Computed values

tungsten disilicide (WSi2) (I4/mmm), suspended 1.06 nm diameter [100]-oriented nanowire, 21 atoms per repeat, as W7Si14, 300 K, current along the wire by PBEsol + non-self-consistent spin-orbit coupling on rescaled r2SCAN geometries (remark: not checked against measurements; functionals differ widely on its moments; its moments gain little, and may vanish with more k-points) -> ballistic conductance (Fermi level shifted by -0.2 eV) 5.45 G₀, ballistic conductance (Fermi level shifted by -0.1 eV) 4.60 G₀, ballistic conductance (Fermi level shifted by +0.1 eV) 4.82 G₀, ballistic conductance (Fermi level shifted by +0.2 eV) 6.04 G₀
Rh (Fm-3m), free-standing 0.43 nm diameter [111] nanowire, 7 atoms per repeat, 300 K, current along the wire by r2SCAN meta-GGA (remark: not checked against measurements; magnetic here, unlike the bulk, perhaps spuriously; functionals differ widely on its moments) -> ballistic conductance (Fermi level shifted by -0.2 eV) 1.43 G₀, ballistic conductance (Fermi level shifted by -0.1 eV) 2.04 G₀, ballistic conductance (Fermi level shifted by +0.1 eV) 3.06 G₀, ballistic conductance (Fermi level shifted by +0.2 eV) 2.57 G₀
RuAl (Pm-3m), free-standing 0.81 nm diameter [111] nanowire, 20 atoms per repeat, as Al10Ru10, 300 K, current along the wire by RPBE on rescaled r2SCAN geometries (remark: not checked against measurements; functionals differ widely on its moments) -> ballistic conductance (Fermi level shifted by -0.2 eV) 2.51 G₀, ballistic conductance (Fermi level shifted by -0.1 eV) 2.56 G₀, ballistic conductance (Fermi level shifted by +0.1 eV) 3.49 G₀, ballistic conductance (Fermi level shifted by +0.2 eV) 2.45 G₀
rhodium silicide (RhSi) (P213), suspended 0.84 nm diameter [100]-oriented nanowire, 20 atoms per repeat, as Rh10Si10, 300 K, current along the wire by PBEsol on rescaled r2SCAN geometries (remark: not checked against measurements) -> ballistic conductance 2.46 G₀, ballistic conductance per cross-sectional area 0.349 ×10¹⁵ S/m², ratio to the bulk's ballistic conductance per area 3.55, ratio to the bulk's conductivity (at the same constant relaxation time) 2.57
Nb (Im-3m), free-standing 0.63 nm diameter [110] nanowire, 8 atoms per repeat, 300 K, current along the wire by r2SCAN meta-GGA (remark: not checked against measurements; very sensitive to the Fermi level) -> ballistic conductance (Fermi level shifted by -0.2 eV) 6.07 G₀, ballistic conductance (Fermi level shifted by -0.1 eV) 4.79 G₀, ballistic conductance (Fermi level shifted by +0.1 eV) 4.60 G₀, ballistic conductance (Fermi level shifted by +0.2 eV) 5.83 G₀
aluminum (Al) (Fm-3m), suspended 1.98 nm diameter [110]-oriented nanowire, 55 atoms per repeat, 300 K, current along the wire by RPBE on rescaled r2SCAN geometries (remark: not checked against measurements) -> ballistic conductance 39.1 G₀, ballistic conductance per cross-sectional area 0.944 ×10¹⁵ S/m², ratio to the bulk's ballistic conductance per area 0.655, ratio to the bulk's conductivity (at the same constant relaxation time) 0.432
TaP (I41md), free-standing 0.77 nm diameter [110] nanowire, 14 atoms per repeat, as Ta7P7, 300 K, current along the wire by PBEsol on rescaled r2SCAN geometries (remark: not checked against measurements; partly reconstructed from the ideal cut) -> ballistic conductance 2.47 G₀, ballistic conductance per cross-sectional area 0.413 ×10¹⁵ S/m², ratio to the bulk's ballistic conductance per area 7.62, ratio to the bulk's conductivity (at the same constant relaxation time) 4.25
NbAs (I41md), free-standing 0.8 nm diameter [110] nanowire, 14 atoms per repeat, as Nb7As7, 300 K, current along the wire by r2SCAN meta-GGA (remark: not checked against measurements; partly reconstructed from the ideal cut; another spin state competes) -> ballistic conductance (Fermi level shifted by -0.2 eV) 2.88 G₀, ballistic conductance (Fermi level shifted by -0.1 eV) 2.88 G₀, ballistic conductance (Fermi level shifted by +0.1 eV) 2.99 G₀, ballistic conductance (Fermi level shifted by +0.2 eV) 3.27 G₀